MN15-L gives Co2Ni3 (I4/mmm) a net magnetic moment μ of 1.21 μB per atom.

LDA gives Al₂CoCuRh₂Ti₂ (P-4m2) a net magnetic moment μ of 0.11 μB per atom.

sX-LDA gives S₃SeVW (P3m1) a net magnetic moment μ of 0.17 μB per atom.

LDA predicts that FeGaI₆ (Cm) (at 0.5 GPa) has a net magnetic moment μ of 0.62 μB per atom.

HSE06 predicts that Co₃Pt (Imm2) has a net magnetic moment μ of 1.59 μB per atom.

r²SCAN-L predicts that O₇PbPr₂Sc₂ (I4/mmm) (at 6 GPa) has a net magnetic moment μ of 0.33 μB per atom.

r²SCAN predicts that L12 Fe₃Ga (Pm-3m) (+2% uniaxial strain along [110]) has a net magnetic moment μ of 1.82 μB per atom.

PBEsol+SOC predicts that Gd₂MoO₆ (I-42m) (at 16 GPa) has a net magnetic moment μ of 1.55 μB per atom.

r²SCAN gives FeMg₂O₄ (Cmmm) (spins parallel) a net magnetic moment μ of 0.29 μB per atom.

LDA gives O₈Ta₂TiY (P2) a net magnetic moment μ of 0.08 μB per atom.

SCAN predicts that Ba2MnO3 (P-3m1) (at 16 GPa) has a net magnetic moment μ of 0.83 μB per atom.

r²SCAN predicts that Ta4RhFe3 (P4/mmm) has a net magnetic moment μ of 0.52 μB per atom.

BEEF-vdW predicts that MnNbO₃ (R-3c) (spins ferromagnetic) has a net magnetic moment μ of 0.80 μB per atom.

PBEsol+SOC predicts that As₂MnNiSr (I-4m2) has a net magnetic moment μ of 0.58 μB per atom.

GGA-PBEsol predicts that Al₂CoFe (I4₁/amd) has a net magnetic moment μ of 0.13 μB per atom.

r²SCAN predicts that FeMn₂Ni₂Pt (P4mm) has a net magnetic moment μ of 2.12 μB per atom.